Within r2SCAN+rVV10, CsNb₂Cl₇ (space group P2/c) is found to have a net magnetic moment μ of 0.0 Bohr magnetons per atom.
Within r2SCAN+rVV10, CsV₂OS₂ (space group P4/mmm) is found to have a net magnetic moment μ of 0.0 Bohr magnetons per atom.
Lu₃YN₄ (space group P4/mmm) was studied in r²SCAN, where its net magnetic moment μ equals 0.0 Bohr magnetons per atom.
Ac₂MnPdO₆ (space group Fm3̄m) was studied in r2SCAN+U, where its net magnetic moment μ equals 0.0 Bohr magnetons per atom.
Within GGA-PBE, RhPd₅Pt₂ (space group I4/mmm) is found to have a net magnetic moment μ of 0.0 Bohr magnetons per atom.
trigonal GeSb₂Te₄ was studied in vdW-DF3-opt2, where its net magnetic moment μ equals 0.0 Bohr magnetons per atom.
Within r2SCAN+rVV10, Cs₂CdI₄ (space group I4̄2m) is found to have a net magnetic moment μ of 0.0 Bohr magnetons per atom.
CaRh2B2 (space group Fddd) was studied in GGA-PBE, where its net magnetic moment μ equals 0.0 Bohr magnetons per atom.
Hf₃BeIn (space group Pm3̄m) was studied in r²SCAN, where its net magnetic moment μ equals 0.0 Bohr magnetons per atom.
HgMn₄Te₄ (space group I4/mmm) was studied in r2SCAN+rVV10, where its net magnetic moment μ equals 0.0 Bohr magnetons per atom.
Within r²SCAN, Sr₂GdBiO₆ (space group P2₁/c) (remark: the magnetic order is undecided) is found to have a net magnetic moment μ of 0.0 Bohr magnetons per atom.
MnCr₂TiS₆ (space group R3) was studied in r²SCAN, where its net magnetic moment μ equals 0.1 Bohr magnetons per atom.
low-cristobalite AlPO₄ (space group C222₁) was studied in GGA-PBE, where its net magnetic moment μ equals 0.0 Bohr magnetons per atom.
Within r2SCAN+rVV10, PbGeTe₃ (space group P2₁/c) is found to have a net magnetic moment μ of 0.0 Bohr magnetons per atom.
Within r2SCAN+rVV10, Cs₂ScAlS₄ (space group I4̄) is found to have a net magnetic moment μ of 0.0 Bohr magnetons per atom.
Within GGA-PBE, KTaN₂ (space group Pna2₁) is found to have a net magnetic moment μ of 0.0 Bohr magnetons per atom.